According to DD-PBE0 on HSE06 geometries, Tc replacing Ga in InGaZnO₄ (space group #10) (Ga and Zn ordered in rows, charge 0, spin 2, about Cs symmetry, nucleus: Tc with 5 O at 2.00 to 2.20 Å, part of the defect and with the most spin) (remark: transition-metal guests' couplings missed their lab check; the orbital term is left out, and may be large) has an a$_{iso}$ for technetium-99 of -249 MHz and a ⁹⁹Tc dipolar hyperfine constant b (A∥ = a + 2b) of -28.2 MHz.
According to PBE0-D3(BJ)//ωB97X-D3(BJ), the gas-phase abstraction SiH(N(CH3)2)3 + OH → SiH(N(CH2)(CH3))(N(CH3)2)2 + H2O has a 298 K reaction enthalpy of -112.0 kJ mol⁻¹.
At the r²SCAN level, the point defect W$_{\mathrm{In}}$ in zincblende indium phosphide (N↑ − N↓ equivalent to 2 μB at q = +1 and 1 μB at q = 0) (remark: such energies were too low in their lab check) shows a vertical photoionisation energy for electron release from charge state 0 of 0.14 eV and a vertical emission energy for radiative hole capture at charge state 0 of 0.89 eV.
According to r²SCAN, the (As$_{\mathrm{N}}$ + Ca$_{\mathrm{Ga}}$) complex in wurtzite gallium nitride (in the q = +3 charge state) (remark: such values missed their lab check, which had only other elements) has a Ga 2p binding energy shift from the defect-free crystal in the initial-state approximation, for one atom 3.6 Å from the defect centre (lower value of 2 site types at this distance) of 1.76 eV and an initial-state Ga 2p core-level binding energy shift relative to the pristine crystal for an atom 3.6 Å from the defect center (higher value of 2 inequivalent site types at that distance) of 2.43 eV.
At the GGA-PBEsol level, the band of the umbrella of GeH3 bonded to Si (2 modes per cell) at the reacting site after the step Ge2H6(g) → GeH3* + GeH3* (at the two atoms of one dimer (bare Si and bare Si)) on 2×1 Si$_{0.5}$Ge$_{0.5}$(001) with an adlayer of hydrogen everywhere but the reacting site (simulation cell of 2.5 nm²) (remark: not checked against measurements; the product may have lower forms) shows an integrated IR absorption intensity per cell, polarised along the surface normal of 130 km/mol.
At the RPBE level, P atom migration along the coincidence-matched Rh(111)/TiN(111) heterointerface with Ti-terminated TiN (lattices matched 16:13 by surface cells, in-plane rotation 13.9°, TiN lattice strained to fit by -0.4% and -0.4%) (remark: the same calculation in r2SCAN missed its lab check; an idealized interface; may depend on the cell's width) shows a relative stability of the P_Rh–V_Rh pair (energy above the most stable P state there) of 1.07 eV.
According to r²SCAN, migration of the nitrogen interstitial in hexagonal osmium (space group #194) (at the highest-energy saddle point for 3D diffusion, N coordinated by 3 Os) (remark: rough, from a coarse k-mesh) has a defect relaxation volume of 10.3 Å3.
According to HSE06, the point defect V$_{\mathrm{Te}}$ in sphalerite-type cadmium telluride (N↑ − N↓ equivalent to 1 μB at q = +1 and 0 μB at q = 0) (remark: one charge is never the lowest (negative U)) has an E(0/+1) - E$_{VBM}$ of 0.62 eV and an E$_{CBM}$ - E(0/+1) of 0.90 eV.